Simulation summary

tetragonal Al2 Cr1 Mn1 Rh4 (space group P4/mmm) by SevenNet-l3i5 (machine-learned potential) -> lowest optical phonon at the zone centre (negative if imaginary) 105.5 cm⁻¹
orthorhombic Mg4 Ni1 Pt2 Rh1 Sb4 (space group I222) by PET-OMat-S (machine-learned potential) -> lowest optical phonon at the zone centre (negative if imaginary) 40.14 cm⁻¹
rhombohedral Pt3 S1 Se1 Tl2 (space group R3m) by DFT-PBEsol -> lowest optical phonon at the zone centre (negative if imaginary) 42.43 cm⁻¹
AlTa2Nb4 (space group C2/m) by PET-OMat-S (machine-learned potential) -> lowest optical phonon at the zone centre (negative if imaginary) 83.89 cm⁻¹
monoclinic Cd3 S4 Sn1 (space group Pm) by DFT-PBEsol -> lowest optical phonon at the zone centre (negative if imaginary) 27.35 cm⁻¹, mean electronic relative permittivity 7.454, onset of strong absorption (10 per μm) 1.961 eV, reflectance at 589 nm 30.48 %, refractive index at 589 nm 3.302, extinction coefficient at 589 nm 0.703
trigonal ordered In0.5Ga2.5PBi2 (space group P3m1) by MACE-MPA-0 (machine-learned potential) -> lowest optical phonon at the zone centre (negative if imaginary) 16.71 cm⁻¹
tetragonal Be1 Cd1 P4 Pb1 Sn1 (space group I-4) by MACE-MPA-0 (machine-learned potential) -> lowest optical phonon at the zone centre (negative if imaginary) 62.82 cm⁻¹
BaLaFeNbO6 (space group Cm) by SevenNet-0 (machine-learned potential) -> lowest optical phonon at the zone centre (negative if imaginary) -64.81 cm⁻¹